First-principles data

According to r²SCAN+rVV10, the ligand transfer Cl* + HI → I* + HCl, which hands I to a top La atom (originally bonded to 8 Cl) on LaCl3(10-10) (1.96 nm² cell) has a zero-point correction to the adsorption energy before reaction of 0.03 eV and a ZPE correction to the reaction energy (separated reactants → separated products) of 0.02 eV.
At the RPBE//r²SCAN+rVV10 level, the reaction Al* + F* + HBr(g) → AlBr* + HF(g) at a top Al atom (originally bonded to 6 F) on α-AlF3(01-12) at its sixfold site (1.92 nm² cell) (remark: not checked against measurements) shows a reaction energy for uptake of the ligand of 0.48 eV.